According to DFT-LDA, Cu3ZrZn2 in P-3m1 (remark: doubtful: it includes the strain energy of another functional's geometry) has an energy of mixing from CuZr and CuZn in the Pm-3m structure of -27.36 meV/atom.